Computed values

monoclinic copper cobalt tin sulfide (Cu2CoSnS4) (C2, No. 5)
functional: PBE
max. atomic spin moment ms: 2.056 Bohr magnetons

BeBr2 (Ibam), +3% uniaxial strain along [001], other dimensions held
functional: PBE+D3(BJ)
lowest zone-center optical phonon frequency (negative if imaginary): 49.16 cm⁻¹
average high-frequency dielectric constant: 3.058
static refractive index n(0) averaged over directions: 1.749

hexagonal WMo3Se8 (P-6m2, No. 187)
functional: rev-vdW-DF2
theoretical minimum direct band gap: 1.278 eV

cubic La3TlC (Pm-3m, No. 221)
functional: PET-MAD-S 1.6 (machine-learned potential)
polycrystalline shear modulus in the Voigt-Reuss-Hill approximation: 41.84 GPa
E_Hill: 102.6 GPa
stiffness matrix element C11: 125.7 GPa
stiffness matrix element C12: 30.94 GPa
stiffness matrix element C44: 38.50 GPa
polycrystalline Poisson's ratio ν (Hill average): 0.226

rhombohedral Sc3BiO6 (R3, No. 146)
functional: MACE-MPA-0 (machine-learned potential)
lowest zone-center optical phonon frequency (negative if imaginary): 119.8 cm⁻¹

trigonal Mo4S3Se5 (P3m1, No. 156), P3m1 order with 25% unlike pairs
functional: PBE+D3(BJ)
mean atomic volume: 18.8 Å^3/atom

tetragonal MnFeCo3Ni3 (P-4m2, No. 115), +2% biaxial strain in the (001) plane
functional: MEAM (force field)
energy relative to the unstrained structure: 6.493 meV/atom
mean in-plane stress (negative in compression): 4.452 GPa

orthorhombic lanthanum aluminate (LaAlO3) (Imma, No. 74), +2% uniaxial strain along [001]
functional: PBEsol
electron effective mass: 0.66 m0

tetragonal NbSiAs (P4/nmm, No. 129)
functional: PET-OMat-S (machine-learned potential)
ΔEf: -0.59 eV atom⁻¹

Ti2SnSiO8 (Pmmm), at 4 GPa
functional: vdW-DF-C09
harmonic average of the effective mass of holes over crystal directions: 1.818 m0

BiRuO3 (R3c), -3% uniaxial strain along [0001]
functional: MACE-MPA-0 (machine-learned potential)
energy relative to the unstrained structure: 2.536 meV/atom
axial stress under uniaxial loading (tensile positive): -2.090 GPa

trigonal GaAlNAs (P3m1, No. 156)
functional: revPBE
mean atomic volume: 17.7 Å^3/atom